Simulation summary

GGA-PBEsol predicts that Zr<sub>4</sub>Ni<sub>7</sub>Ge<sub>6</sub> in Im-3m has a density of states N(E) averaged over approximately E<sub>F</sub> ± 0.4 eV of 0.767 states/eV per atom. HSE12s gives Ir2Tl5 in C2/c a density of states N(E) averaged over approximately E<sub>F</sub> ± 0.4 eV of 0.415 states/eV per atom. BEEF-vdW gives GeSnC in Imma (remark: doubtful: the cells may differ in a second way, such as a distortion that only some of them made, so their differences needn't come from the stated change) a density of states N(E) averaged over approximately E<sub>F</sub> ± 0.4 eV of 0.261 states/eV per atom. HSEsol predicts that CoPd<sub>3</sub>In<sub>2</sub> in Cm has a density of states N(E) averaged over approximately E<sub>F</sub> ± 0.4 eV of 0.301 states/eV per atom, a spin polarization P close to the Fermi level of -3.22 % and a largest atomic spin magnetic moment of 1.973 Bohr magnetons. GGA-PBEsol gives Fe<sub>4</sub>O<sub>5</sub> in Cmcm (remark: not the ground state) a density of states N(E) averaged over approximately E<sub>F</sub> ± 0.4 eV of 0.748 states/eV per atom, a spin polarization P close to the Fermi level of -65.23 % and a largest atomic spin magnetic moment of 3.622 Bohr magnetons. r2SCAN+rVV10 predicts that SnNbPt2Se8 in P2/m has a density of states N(E) averaged over approximately E<sub>F</sub> ± 0.4 eV of 0.267 states/eV per atom, a G<sub>VRH</sub> of 19.63 GPa, a Young's modulus (Voigt–Reuss–Hill average) of 50.01 GPa and a Poisson's ratio (Hill) of 0.274. WC predicts that Sr5Ga5Sn in P-6m2 has a density of states N(E) averaged over approximately E<sub>F</sub> ± 0.4 eV of 0.382 states/eV per atom. r2SCAN-L predicts that W<sub>6</sub>Si<sub>3</sub>C<sub>2</sub>N in P2 (under biaxial strain of +0.5% in the (001) plane) has a density of states N(E) averaged over approximately E<sub>F</sub> ± 0.4 eV of 0.471 states/eV per atom. r²SCAN predicts that CoGe<sub>2</sub> (cobalt digermanide) in Cmce (uniaxial [100] strain of +2%) has a density of states N(E) averaged over approximately E<sub>F</sub> ± 0.4 eV of 0.397 states/eV per atom, a total energy per atom referenced to zero strain of 3.392 meV atom⁻¹ and a uniaxial normal stress (compression negative) of 3.836 GPa. LDA predicts that CH<sub>4</sub>Sb<sub>2</sub>Te in P2<sub>1</sub>2<sub>1</sub>2 (0.5 GPa) has a density of states N(E) averaged over approximately E<sub>F</sub> ± 0.4 eV of 0.203 states/eV per atom. r²SCAN gives MnCu<sub>14</sub>Sn in P4/mmm a density of states N(E) averaged over approximately E<sub>F</sub> ± 0.4 eV of 0.305 states/eV per atom, a spin polarization P close to the Fermi level of -6.50 % and a largest atomic spin magnetic moment of 4.127 Bohr magnetons. HSE gives Sn<sub>2</sub>W<sub>2</sub>S<sub>3</sub>Se<sub>5</sub> in P3m1 a density of states N(E) averaged over approximately E<sub>F</sub> ± 0.4 eV of 0.172 states/eV per atom. optB86b-vdW predicts that MnAl6 in Cmcm has a density of states N(E) averaged over approximately E<sub>F</sub> ± 0.4 eV of 0.337 states/eV per atom. r²SCAN gives Ga3B5N6Sb2 in Pm (at 7.5 GPa) a density of states N(E) averaged over approximately E<sub>F</sub> ± 0.4 eV of 0.125 states/eV per atom. GGA-PBEsol predicts that Sc<sub>3</sub>Ag<sub>3</sub>VTe<sub>8</sub> in R-3m has a density of states N(E) averaged over approximately E<sub>F</sub> ± 0.4 eV of 0.415 states/eV per atom, a spin polarization P close to the Fermi level of 49.72 % and a largest atomic spin magnetic moment of 1.785 Bohr magnetons. GGA-PBEsol predicts that HfCoGe in Pnma (+1.5% uniaxial strain along [010], other dimensions held) has a density of states N(E) averaged over approximately E<sub>F</sub> ± 0.4 eV of 0.716 states/eV per atom, a total energy per atom referenced to zero strain of 2.810 meV atom⁻¹ and a uniaxial normal stress (compression negative) of 4.052 GPa. LDA (VWN) gives PuIn3 in Pm-3m a density of states N(E) averaged over approximately E<sub>F</sub> ± 0.4 eV of 1.588 states/eV per atom and a largest atomic spin magnetic moment of 5.096 Bohr magnetons. r²SCAN predicts that Sn<sub>2</sub>Ge<sub>2</sub>Pb<sub>3</sub> in R3m has a density of states N(E) averaged over approximately E<sub>F</sub> ± 0.4 eV of 0.196 states/eV per atom. r²SCAN predicts that Sr<sub>6</sub>AlGaO<sub>2</sub> in P4/mmm (ordered P4/mmm structure with 67% unlike-atom pairs) has a density of states N(E) averaged over approximately E<sub>F</sub> ± 0.4 eV of 0.664 states/eV per atom and an energy per atom referenced to the Fm-3m atomic arrangement of -0.204 meV atom⁻¹. HSE gives Cr<sub>6</sub>SnSi in P3 a density of states N(E) averaged over approximately E<sub>F</sub> ± 0.4 eV of 0.554 states/eV per atom. GGA-PBEsol predicts that Si<sub>3</sub>C<sub>2</sub>Ge in Cm (under biaxial strain of -1.5% in the (001) plane) has a density of states N(E) averaged over approximately E<sub>F</sub> ± 0.4 eV of 0.137 states/eV per atom, a total energy per atom referenced to zero strain of 4.850 meV atom⁻¹ and an average in-plane stress (σ<sub>xx</sub> + σ<sub>yy</sub>)/2 (tensile > 0) of -3.601 GPa. OFR2 predicts that Cr<sub>3</sub>C<sub>2</sub> (chrome carbide) in Pnma (1.5 GPa) has a density of states N(E) averaged over approximately E<sub>F</sub> ± 0.4 eV of 0.687 states/eV per atom. LDA predicts that Ti<sub>2</sub>SiMoC<sub>4</sub> in P3m1 (under biaxial strain of -2% in the (0001) plane) has a density of states N(E) averaged over approximately E<sub>F</sub> ± 0.4 eV of 0.380 states/eV per atom. r²SCAN gives CrN (chromium nitride) in I4/mmm (under biaxial strain of +1% in the (110) plane) a density of states N(E) averaged over approximately E<sub>F</sub> ± 0.4 eV of 0.133 states/eV per atom, a largest atomic spin magnetic moment of 2.677 Bohr magnetons, a total energy per atom referenced to zero strain of 3.533 meV atom⁻¹ and an average in-plane stress (σ<sub>xx</sub> + σ<sub>yy</sub>)/2 (tensile > 0) of 6.678 GPa. In experiments on unstrained CrN (phase not stated), the ordered moment is 2.36 μB (for Cr, 4.2 K, low-temperature distorted phase, neutron diffraction). LDA (VWN) predicts that Pd<sub>2</sub>PtNi<sub>9</sub> in P4/mmm (lattice fixed to that of Fe<sub>2</sub>PtNi<sub>9</sub>) has a density of states N(E) averaged over approximately E<sub>F</sub> ± 0.4 eV of 1.550 states/eV per atom, a spin polarization P close to the Fermi level of -45.36 % and a largest atomic spin magnetic moment of 0.646 Bohr magnetons. GGA-PBEsol predicts that TaNb2Co2Al7 in Cm (+1.5% uniaxial strain along [010], other dimensions held) has a density of states N(E) averaged over approximately E<sub>F</sub> ± 0.4 eV of 0.673 states/eV per atom, a total energy per atom referenced to zero strain of 3.083 meV atom⁻¹ and a uniaxial normal stress (compression negative) of 4.576 GPa. TM predicts that Y<sub>12</sub>AlSn<sub>3</sub> in P4/mmm has a density of states N(E) averaged over approximately E<sub>F</sub> ± 0.4 eV of 1.318 states/eV per atom. GGA-PBEsol predicts that La<sub>2</sub>PdGa<sub>3</sub> in Fmmm has a density of states N(E) averaged over approximately E<sub>F</sub> ± 0.4 eV of 0.737 states/eV per atom. r2SCAN+rVV10 gives TaNbCo<sub>4</sub> in P-3m1 a density of states N(E) averaged over approximately E<sub>F</sub> ± 0.4 eV of 1.191 states/eV per atom, a spin polarization P close to the Fermi level of -16.00 % and a largest atomic spin magnetic moment of 1.772 Bohr magnetons. GGA-PBEsol gives V<sub>6</sub>Ru<sub>7</sub> in R-3m (uniaxial [0001] strain of +0.75%) a density of states N(E) averaged over approximately E<sub>F</sub> ± 0.4 eV of 1.058 states/eV per atom, a total energy per atom referenced to zero strain of 0.533 meV atom⁻¹ and a uniaxial normal stress (compression negative) of 2.302 GPa. PBEsol+SOC predicts that MnWB in P4/mbm has a density of states N(E) averaged over approximately E<sub>F</sub> ± 0.4 eV of 0.803 states/eV per atom and a max. abs. orbital moment on a single atom of 0.039 Bohr magnetons. GGA-PBEsol predicts that BaPtTeS<sub>6</sub> in P-31m has a density of states N(E) averaged over approximately E<sub>F</sub> ± 0.4 eV of 0.627 states/eV per atom and an energy per atom referenced to the P312 atomic arrangement of 73.11 meV atom⁻¹.